* In7GaP8 in F-43m: AMSET without the carriers' screening of phonons (r²SCAN's bands fitted to HSE06's, with spin-orbit coupling) relative contribution of polar optical phonons to hole scattering in the pure crystal at 300 K 85 %, ratio of the maximum p-type power factor along the best axis to the worst-axis power factor at the same carrier concentration (AMSET, 300 K) 1.0, maximum p-type power factor along the best axis at 300 K from AMSET 21.0 μW/(cm K²), electrical conductivity σ computed with AMSET for 10¹⁹ cm⁻³ hole doping at 300 K 108 S/cm, AMSET-calculated mobility at 300 K for a hole concentration of 10¹⁹ cm⁻³ 67 cm²/Vs
* Sc$_3$ZrH$_4$S$_2$ in P3m1, trigonal, (01$\bar{1}$3) facet: GGA-PBEsol surface energy γ 1.2 J/m2
* Sc9Mg3O2 in P-3m1, (01-11) surface: r²SCAN surface energy γ 1.3 J/m2
* cristobalite-type BAsO$_4$ in I$\bar{4}$, tetragonal, temperature: 300: Boltzmann equation in r²SCAN average lattice thermal conductivity at 300 K (r2SCAN) 42.2 W/(m·K), smallest eigenvalue of the κ$_L$ tensor at 300 K (r2SCAN-BTE) 37.25 W/(m·K), highest-to-lowest directional ratio of lattice thermal conductivity κ$_l$ at 300 K obtained by solving the BTE with r2SCAN force constants 1.20, average relative linewidth ⟨Γ/ω⟩ at 300 K from the r2SCAN phonon Boltzmann equation 0.69 %, off-diagonal share of the lattice thermal conductivity at 300 K from r2SCAN Boltzmann transport 0.23 %
* Ti2Ta2AlC3 in P63/mmc: r²SCAN density 8.66 g/cm3, formation energy with respect to competing phases 37 meV/atom, cohesive energy 7.24 eV/atom, total DOS at the Fermi energy 0.53 per eV per atom
* Sc$_4$MgHfOs$_4$ in P4/m, tetragonal: GGA-PBEsol bulk modulus K 147 GPa
* Ti$_3$SnO$_7$ in P2$_1$/m, monoclinic: r²SCANh optical dielectric constant 5.82, min. optical phonon freq. (Γ point) -83 1/cm, ω$_{max}$(Γ) with LO–TO splitting 948 1/cm
* LaDyZn2Ga2 in P3m1: GGA-PBEsol elastic shear modulus 55 GPa, Young's modulus of elasticity 134 GPa
* Na2LiTaNb2O6 in R3m, (11-20) surface: r²SCAN IP 2.7 eV
* AlBP$_2$ in I$\bar{4}$2d, tetragonal: r²SCAN+rVV10 elastic shear modulus 85 GPa, Young's modulus of elasticity 206 GPa
* Cu$_2$ZnHfTe$_4$ in P$\bar{4}$2m, tetragonal, carriers: holes: a thermal average over PBEsol's bands (fitted to HSE06's, with spin-orbit coupling) HSE06 hole conductivity mass m*$_{cond}$ 0.513 m₀
* NdGeTaO$_6$ in P312, trigonal: r²SCANh volume per atom 13 Å³/atom
* FeMo$_3$S$_4$ in P$\bar{1}$, triclinic: HSE06 (remark: without spin-orbit coupling) p-type Fermi surface complexity factor calculated with the HSE06 hybrid functional 2.1, m$_h$* in the lightest direction (HSE06) 0.97 m₀, largest eigenvalue of the HSE06 hole effective mass tensor 3.19 m₀, minimum vertical separation between the two highest valence bands near the VBM (HSE06) 0.06 eV, assured p-type complexity factor at the HSE06 level 2.1, assured hole DOS mass m$_{dh}$ calculated with the HSE06 hybrid functional 2.23 m₀
* rock salt PbTe in Fm$\bar{3}$m, cubic: HSE06 p-type Fermi surface complexity factor calculated with the HSE06 hybrid functional 5.5, m$_h$* in the lightest direction (HSE06) 0.06 m₀, largest eigenvalue of the HSE06 hole effective mass tensor 0.06 m₀, minimum vertical separation between the two highest valence bands near the VBM (HSE06) 0.84 eV, assured p-type complexity factor at the HSE06 level 5.5, assured hole DOS mass m$_{dh}$ calculated with the HSE06 hybrid functional 0.19 m₀
* PrHg$_6$ in P4/mmm, tetragonal, (112) facet: r²SCAN work function 3.8 eV
* MoGaGe$_2$ in P4$_2$/mnm, tetragonal: r²SCAN volume per atom 19 Å³/atom